Computed values

Crystal & Case & Functional & Remark & Result \\
\hline
reaction Cu(dmap)2* → Cu(dmap)* + dmap* on Al-terminated θ-CuAl2(001) precovered with 2.7 C2H5 per nm² & 1.83 nm² cell, dmap: 1-dimethylamino-2-propoxide & harmonic transition-state theory on r2SCAN+rVV10//rev-vdW-DF2 & the same calculation in rev-vdW-DF2 missed its lab check on clean surfaces' barriers; the surface itself rearranges; an adsorbed state may be short-lived; the saddle has no imaginary mode on a rigid slab; may be too fast, as any rise to the separated fragments isn't counted & log10 of the forward rate constant in s⁻¹ at 200 °C 11.9; log10 of the forward rate constant in s⁻¹ at 300 °C 12.0; log10 of the forward rate constant in s⁻¹ at 400 °C 12.1 \\
h-boron nitride & beryllium–beryllium defect pair (Be$_{\mathrm{B}}$–Be$_{\mathrm{B}}$), at the measured lattice, charge -1, spin 1/2, about C2 symmetry, nucleus: Be with 3 N at 1.55 to 1.58 Å, part of the defect, 1.58 Å from the atom with the most spin, mean of 2 alike & HSE06 & - & ⁹Be hyperfine tensor principal value of least absolute size -0.50 MHz; principal hyperfine value of Be-9, middle in magnitude 5.58 MHz; principal hyperfine value of Be-9, largest in magnitude 5.95 MHz \\
polar o-phase (Pca21) ZrO$_{2}$ containing uncompensated O vacancies at a site concentration of 1.56% & epitaxially constrained to the polar phase's +2% biaxially strained (001) plane, in its own most stable orientation, Zr$_{32}$O$_{63}$ cell & r2SCAN+rVV10 & not checked against measurements & pseudocubic lattice parameter, shortest axis 4.997 Å; intermediate pseudocubic lattice parameter 5.163 Å; pseudocubic long-axis length 5.375 Å \\
boundary diffusion of C along the commensurate (coincidence) Cu(111)/3C-SiC(111) interface, Si termination & lattices matched 13:9 by surface cells, in-plane rotation 13.9°, SiC lattice strained to fit by -1.4% and -1.4% & r2SCAN & this method missed its lab check; an idealized interface & E$_{m}$(C_i) along [$\bar{1}$01] 0.88 eV; E$_{m}$(C_i) along [1$\bar{2}$1] 0.88 eV \\